DFT results

crystal & space group & case & theory & remark & result \\
\hline
alpha-Al2O3 & R-3c & Ge on Al's site next to a vacancy of O, net spin 0 μB at charge +3 and 1 μB at charge +2, in a metastable form at charge +3 & DD-r2SCAN & one charge is never the lowest (negative U); the pair isn't bound at some charges; such values missed their lab check & FWHM at 0 K of the luminescence from electron capture by a centre of charge +3 0.73 eV; luminescence band width at 0 K for capture of a hole by the defect with charge +2 0.71 eV \\
4H-silicon carbide & - & complex of a gallium-for-silicon substitution and a silicon vacancy, on the hexagonal site of Si and the quasi-cubic site of Si, net spin 3 μB at charge -2 and 2 μB at charge -3 & HSE & the spin is unsure; the pair isn't bound at some charges; such values missed their lab check & luminescence band width at 0 K for capture of a hole by the defect with charge -3 0.38 eV \\
monoclinic hafnium oxide & No. 14 & complex of a nitrogen-for-oxygen substitution and a tantalum-for-hafnium substitution, on the O site with 3 Hf neighbours at a mean 2.08 Å, net spin 1 μB at charge +3 and 0 μB at charge +2, in a metastable form at charge +2 & HSE & one charge is never the lowest (negative U); the pair isn't bound at some charges; such values missed their lab check & FWHM at 0 K of the luminescence from electron capture by a centre of charge +3 0.55 eV \\
hexagonal lanthanum oxide & - & vanadium-for-lanthanum substitution, net spin 0 μB at charge +2 and 1 μB at charge +1 & HISS & such values missed their lab check & FWHM at 0 K of the luminescence from electron capture by a centre of charge +2 0.58 eV \\
wurtzite gallium nitride & No. 186 & complex of a germanium-for-gallium substitution and a gallium vacancy, net spin 2 μB at charge 0 and 1 μB at charge -1 & DD-r2SCAN & such values missed their lab check & FWHM at 0 K of the luminescence from electron capture by a centre of charge 0 0.42 eV \\
rutile GeO2 & P42/mnm & Tc on Ge's site, net spin 1 μB at charge +2 and 2 μB at charge +1 & r²SCAN & such values missed their lab check & FWHM at 0 K of the luminescence from electron capture by a centre of charge +2 0.56 eV \\